{"formula": "tetragonal Ba₃Cu₂", "sg": "P4/mbm", "xc": "r2SCAN", "colour CIELAB (L*)": 79, "colour CIELAB (a*)": -6, "colour CIELAB (b*)": 10, "colour CIELAB (C*)": 11}
{"formula": "trigonal CNbS₂Ta", "sg": "P3m1", "xc": "r2SCAN+rVV10", "colour CIELAB (L*)": 62, "colour CIELAB (a*)": -3, "colour CIELAB (b*)": -8, "colour CIELAB (C*)": 9}
{"formula": "orthorhombic B₄C₄Nb₇", "sg": "Immm", "xc": "r2SCAN", "colour CIELAB (L*)": 80, "colour CIELAB (a*)": -1, "colour CIELAB (b*)": 3, "colour CIELAB (C*)": 3}
{"formula": "monoclinic Cu₂Ga₃Y₂", "sg": "C2/m", "xc": "r2SCAN", "colour CIELAB (L*)": 77, "colour CIELAB (a*)": 2, "colour CIELAB (b*)": 4, "colour CIELAB (C*)": 4}
{"formula": "tetragonal IrSn₄Sr₂Zn₃", "sg": "P-4m2", "xc": "r2SCAN", "colour CIELAB (L*)": 80, "colour CIELAB (a*)": -4, "colour CIELAB (b*)": 5, "colour CIELAB (C*)": 7}
{"formula": "trigonal C₂NNb₆", "sg": "P-3m1", "xc": "r2SCAN", "colour CIELAB (L*)": 78, "colour CIELAB (a*)": 0.00, "colour CIELAB (b*)": 3, "colour CIELAB (C*)": 3}
{"formula": "monoclinic MgPd₂Zn₂Zr₂", "sg": "C2/m", "xc": "r2SCAN", "colour CIELAB (L*)": 79, "colour CIELAB (a*)": 1, "colour CIELAB (b*)": 7, "colour CIELAB (C*)": 7}
{"formula": "tetragonal InMg₂Pt", "sg": "P4/mmm", "xc": "r2SCAN", "colour CIELAB (L*)": 89, "colour CIELAB (a*)": 2, "colour CIELAB (b*)": 7, "colour CIELAB (C*)": 7}
{"formula": "tetragonal Fe₂PtW", "sg": "P4/mmm", "xc": "r2SCAN", "colour CIELAB (L*)": 81, "colour CIELAB (a*)": 2, "colour CIELAB (b*)": 1, "colour CIELAB (C*)": 2}
{"formula": "orthorhombic Pd₂Pt₃Zn₃", "sg": "Immm", "xc": "r2SCAN", "colour CIELAB (L*)": 85, "colour CIELAB (a*)": -2, "colour CIELAB (b*)": 2, "colour CIELAB (C*)": 3}
{"formula": "hexagonal CuZn₇", "sg": "P-6m2", "xc": "r2SCAN", "colour CIELAB (L*)": 88, "colour CIELAB (a*)": 0.00, "colour CIELAB (b*)": -4, "colour CIELAB (C*)": 4}
{"formula": "orthorhombic Ag₅InY₆", "sg": "Cmmm", "xc": "r2SCAN", "colour CIELAB (L*)": 72, "colour CIELAB (a*)": 0.00, "colour CIELAB (b*)": 10, "colour CIELAB (C*)": 10}
{"formula": "cubic lutetium polonide", "sg": "Fm-3m", "xc": "r2SCAN+rVV10", "colour CIELAB (L*)": 70, "colour CIELAB (a*)": 6, "colour CIELAB (b*)": 39, "colour CIELAB (C*)": 40}
{"formula": "orthorhombic CCo₂Pr₂Si", "sg": "Immm", "xc": "r2SCAN", "colour CIELAB (L*)": 77, "colour CIELAB (a*)": -3, "colour CIELAB (b*)": 10, "colour CIELAB (C*)": 10}
{"formula": "tetragonal Cu₂Ni₅W", "sg": "I4/mmm", "xc": "r2SCAN", "colour CIELAB (L*)": 85, "colour CIELAB (a*)": 1, "colour CIELAB (b*)": 2, "colour CIELAB (C*)": 2}
{"formula": "tetragonal Ca₈In", "sg": "I4/mmm", "xc": "r2SCAN", "colour CIELAB (L*)": 86, "colour CIELAB (a*)": -3, "colour CIELAB (b*)": 14, "colour CIELAB (C*)": 14}
{"formula": "hexagonal Ag₂In₃Mg₃Rh", "sg": "P-62m", "xc": "r2SCAN", "colour CIELAB (L*)": 82, "colour CIELAB (a*)": 2, "colour CIELAB (b*)": -3, "colour CIELAB (C*)": 3}
{"formula": "tetragonal HfIn₂Li₂Pd₂Sc", "sg": "P-4m2", "xc": "r2SCAN", "colour CIELAB (L*)": 74, "colour CIELAB (a*)": 7, "colour CIELAB (b*)": -3, "colour CIELAB (C*)": 8}
{"formula": "Sc2VCo3", "sg": "R-3m", "xc": "r2SCAN", "colour CIELAB (L*)": 81, "colour CIELAB (a*)": -2, "colour CIELAB (b*)": -3, "colour CIELAB (C*)": 3}
{"formula": "tetragonal Ba₂OSc₂Si₂", "sg": "I4/mmm", "xc": "r2SCAN+rVV10", "colour CIELAB (L*)": 69, "colour CIELAB (a*)": -6, "colour CIELAB (b*)": 4, "colour CIELAB (C*)": 8}
{"formula": "monoclinic Al₃Pd₂Sr₂", "sg": "C2/m", "xc": "r2SCAN", "colour CIELAB (L*)": 74, "colour CIELAB (a*)": 4, "colour CIELAB (b*)": 3, "colour CIELAB (C*)": 5}
{"formula": "trigonal Al₈ScY₃", "sg": "P3m1", "xc": "r2SCAN", "colour CIELAB (L*)": 80, "colour CIELAB (a*)": 1, "colour CIELAB (b*)": 1, "colour CIELAB (C*)": 1}
{"formula": "orthorhombic Ag₂BaGa₆", "sg": "Immm", "xc": "r2SCAN", "colour CIELAB (L*)": 82, "colour CIELAB (a*)": -1, "colour CIELAB (b*)": 1, "colour CIELAB (C*)": 1}
{"formula": "rhombohedral C₃Si₂Ti₅", "sg": "R-3m", "xc": "r2SCAN", "colour CIELAB (L*)": 76, "colour CIELAB (a*)": 0.00, "colour CIELAB (b*)": 3, "colour CIELAB (C*)": 3}